1. amorphous SiO2 with 4.1 OH/nm², reaction O-H* + O-SiMe2Cl* → (O)2SiMe2* + HCl (later ligand exchange; following O-H* + SiMe2Cl2 → O-SiMe2Cl* + HCl; the grafted Si is bonded to one O of the surface), 1.45 nm² cell: transition-state theory on ωB97M-V//r2SCAN+rVV10 (remark: r2SCAN+rVV10 missed its lab check on barriers; one patch of a glass that a learned potential made) log10 of the rate constant in s⁻¹ at 100 °C -5.9, log10 of the rate constant in s⁻¹ at 200 °C -2.2, log10 of the rate constant in s⁻¹ at 300 °C 0.2, log10 of the rate constant in s⁻¹ at 400 °C 1.9
2. otherwise clean Si (001)-2×1 surface with +1.5% in-plane lattice strain, reaction SiH2* → SiH* + H* (decomposition of an adsorbed fragment; the group's H moves to a surface Si atom that is two bonds from its site) bridging the two atoms of one dimer (Si and Si), 2.44 nm² cell: transition-state theory on rev-vdW-DF2//r2SCAN+rVV10 (remark: r2SCAN+rVV10 missed its lab check on barriers; the path was followed in a higher electronic state) log10 of the rate constant in s⁻¹ at 400 °C 5.9, log10 of the rate constant in s⁻¹ at 600 °C 7.5, log10 of the rate constant in s⁻¹ at 800 °C 8.5, log10 of the rate constant in s⁻¹ at 1000 °C 9.3